Simulation summary

orthorhombic Ba2IrCuAl4 in #38 was studied in PET-OMat-S (machine-learned potential), where its atomic volume equals 24.1 Å3/atom.
Within rev-vdW-DF2, rhombohedral ordered Ge0.8Si0.2C in #160 is found to have an atomic volume of 12.7 Å3/atom.
Within r²SCAN+rVV10, tetragonal Zn7CuO8 in #123 is found to have an atomic volume of 9.6 Å3/atom.
Within MS1, rhombohedral ordered In0.6Al0.4N in #166 is found to have an atomic volume of 10.9 Å3/atom.
monoclinic Al6NPAs4 in #6 was studied in MACE-MPA-0 (machine-learned potential), where its atomic volume equals 20.4 Å3/atom.
Within r²SCAN, tetragonal Pd6NiAl in #123 is found to have an atomic volume of 14.2 Å3/atom.
Within r²SCAN, rhombohedral K2CdSnI6 in #146 ((0001) biaxial strain, ε = -1%) is found to have an atomic volume of 42.6 Å3/atom.
Within MACE-MPA-0 (machine-learned potential), trigonal tungsten semicarbide in #162 ((11-20) biaxial strain, ε = +1%) is found to have an atomic volume of 12.9 Å3/atom.
cubic SmIr3B in #221 ((001) biaxial strain, ε = -1.5%) was studied in r²SCAN, where its atomic volume equals 14.9 Å3/atom.
Within GGA-PBEsol, orthorhombic La2BiTe in #67 ((001) biaxial strain, ε = +1.5%) is found to have an atomic volume of 34.6 Å3/atom.
Within SevenNet-0 (machine-learned potential), monoclinic Al2ZrTaN4 in #10 is found to have an atomic volume of 10.3 Å3/atom.
orthorhombic Ti5Cu6Al in #71 was studied in MACE-MPA-0 (machine-learned potential), where its atomic volume equals 14.3 Å3/atom.